Computed values

Within rev-vdW-DF2//r2SCAN+rVV10, the reaction O-[C3H9Si]* + ZrCl4 → O-ZrCl3* + [C3H9Si]Cl at a full inhibitor layer of (dimethylamino)trimethylsilane (bound by SiMe3(NMe2) + H* → SiC3H9* + C2H7N; 2.8 per nm²), less one molecule per cell, on a-SiO2 (4.1 OH/nm²) (1.45 nm² cell) (remark: not checked against measurements; one patch of a glass that a learned potential made; the slab has a lower form) is found to have a transition-state energy relative to the separated reactants of 0.95 eV, a transition-state energy relative to the adsorbed state of 1.66 eV, an adsorbed-product state energy with respect to the isolated reactants of -0.45 eV and a ΔE_rxn (separated reactants → separated products) of -0.09 eV.